When a neutral missing barium atom in Ca3Ba3As2P4 in P-62m (calculated in a cell of 36 atoms) is calculated with HSE06, the theoretical largest gap near E_F is 0.637 eV and the theoretical electronic gap between occupied and empty levels is 0.000 eV. When Cd4S3Te in Pm is calculated with r2SCAN+rVV10, the theoretical largest gap near E_F is 0.759 eV and the theoretical electronic gap between occupied and empty levels is 0.759 eV. We ran evGW0@r2SCAN on a selenium substitutional on sulfur (site 2 of 3) in In2S3 in Pbam (1 in every 24 substituted) and found that its theoretical largest gap near E_F is 2.106 eV and its theoretical electronic gap between occupied and empty levels is 2.106 eV. Measurements on undoped In2S3 (I41/amd) find a band gap of 2.1 eV. When a neutral Ga interstitial in InGa7Se4S4 in Pm (32-atom cell) is calculated with vdW-DF3-opt1, the theoretical largest gap near E_F is 1.090 eV and the theoretical electronic gap between occupied and empty levels is 0.000 eV.